First-principles data

Calculations on HgZn3SeTe3 (space group Amm2) with HSE yield a calculated electronic band gap of 0.90 eV.
Calculations on Na2Cu2ZrS4 (space group C2/m) with HLE17 yield a calculated electronic band gap of 0.32 eV.
With r²SCAN, we obtain for ZrPd3Au2 (space group Cmmm) (+1% isotropic strain within the (001) plane) a calculated electronic band gap of 0.00 eV.
With HISS+SOC, we obtain for Cd5HgS4Se2 (space group C2) a calculated electronic band gap of 1.70 eV.
With HISS, we obtain for VSnS3Se (space group Pm) a calculated electronic band gap of 0.00 eV.
Calculations on Sc3Co2Ga (space group P4/mmm) with WC yield a calculated electronic band gap of 0.00 eV.
Calculations on OsGe (space group P213) (with the lattice vectors of OsSi) with HSE yield a calculated electronic band gap of 0.95 eV.
With HSE, we obtain for LaRu2Ge2 (space group I4/mmm) a calculated electronic band gap of 0.00 eV.
Calculations on Ca2LaTaO6 (space group R-3) (+1.6% isotropic strain within the (0001) plane) with optB88-vdW yield a calculated electronic band gap of 3.52 eV.
With HSE, we obtain for GaAl3Sb3As (space group R3m) a calculated electronic band gap of 0.86 eV.
Calculations on NiGaO3 (space group P63/mmc) with LDA yield a calculated electronic band gap of 0.00 eV.
Calculations on CoBr3 (space group C2/m) with evGW0@r2SCAN yield a calculated electronic band gap of 2.70 eV.